Simulation summary

With DFT-PBE, we obtain for trigonal ZnSiN2 (No. 156) (remark: doubtful) an average ε_∞ of 6.200 and a n_avg (long-wavelength limit, mean over directions) of 2.490. When ZnSiN2 (Pna21) is measured, the refractive index is 2.179 (film, at 676.4 nm, in the basal plane, TE min guided mode, assumed to be n_x).